At the r2SCAN+rVV10 level, the band of the rock of CH2 bonded to C and Mo (mixed with the rock of CH3 bonded to C; one mode per cell) at the reacting site after the step O-MoCl4* + BEt3 → O-MoEtCl3* + BEt2Cl (earlier: MoCl5 binds at O-H and loses Cl as HCl) on α-cristobalite SiO2(101) surface with 4.9 single silanol groups per nm² (1.6 nm² cell) (remark: not checked against measurements; the product may have lower forms) shows an infrared band strength per cell for out-of-plane polarisation of 0.0 km/mol.